First-principles data

near-interface Sn_Ga plus H in an a-Al2O3/a-InGaZnO4 stack, 2.5 Å into the amorphous InGaZnO4 from interface 1 by r²SCAN (remark: one site in one model; includes a wider rearrangement of the stack; not checked against measurements) → energy to release H to an interstitial site 4.7 Å into amorphous InGaZnO4, Fermi level at the VBM of amorphous InGaZnO4 -0.31 eV, E_b(H) referenced to H interstitial 4.7 Å inside a-InGaZnO4, bound > 0, E_F = midgap of a-InGaZnO4 -0.31 eV, binding energy versus interstitial H 4.7 Å into amorphous InGaZnO4, positive if bound, n-type limit with E_F at the a-InGaZnO4 CBM -0.31 eV